First-principles data

[DFT (PBE)] Ag1 Au2 Cu1 Sn2 (space group Immm), +1.5% uniaxial strain along [001], other dimensions held: density of states within about 0.2 eV of the Fermi level = 0.365 states/eV per atom
[PBEsol+D3(BJ)] S3 Se1 Sn2 (space group P3m1), -1% biaxial strain in the (0001) plane: volume = 21.6 Å³/atom
[DFT (PBEsol)] B4 MgO, +3% biaxial strain in the (11-20) plane: mean electron mass = 0.33 m_e
[DFT (r2SCAN)] InBAsSb (space group Pmm2): energy of formation = 0.24 eV/atom
[DFT (LDA)] Cd1 O4 Sn3 (space group P4mm), on the lattice of MgSn3O4 (remark: doubtful: the gap is so narrow that the bands may be inverted): hole mass (harmonic mean over directions) = 0.768 m_e
[PET-OMat-S (machine-learned potential)] Mo1 S1 Se1, ultrathin sheet (remark: without LO-TO splitting): top optical phonon = 432 cm-1
[PET-OMat-S (machine-learned potential)] F6 Hf1 Zn1 (space group Fm-3m), -3.6% biaxial strain in the (110) plane: energy relative to the unstrained cell = 18.19 meV/atom, mean in-plane stress, positive in tension = -5.140 GPa
[DFT (r2SCAN)] Li1 Rb1 S1 (space group P63/mmc), on the lattice of KLiS: elastic constant C33 = 59.05 GPa, elastic constant C44 = 29.62 GPa, Poisson's ratio (Hill average) = 0.259, longitudinal speed of sound in a polycrystal = 4.982 km/s, transverse speed of sound in a polycrystal = 2.842 km/s, elastic Debye temperature = 332.0 K
[PET-OMat-S (machine-learned potential)] Ni1 Si1 V1 (space group F-43m) (remark: without LO-TO splitting): top optical phonon = 334 cm-1
[DFT (PBEsol)] Pb3 Pd8 Si1 (space group P-6m2), at 12 GPa: volume = 15.6 Å³/atom
[DFT (PBEsol)] Al1 Cu2 O4 Sc1 (space group C2/m), +1% biaxial strain in the (001) plane: longest distance from Al to its first shell of neighbours = 1.976 Å, strain normal to the (001) plane = -0.847 %
[DFT (LDA)] K3 S4 Sb1 (space group I-43m): calculated band gap = 2.07 eV